Calculated properties

BaSrB2S5 (P1) / DFT-LDA (remark: doubtful: it includes the strain energy of another functional's geometry) / energy of mixing from Sr2B2S5 and Ba2B2S5 in the P1 structure 16.34 meV/atom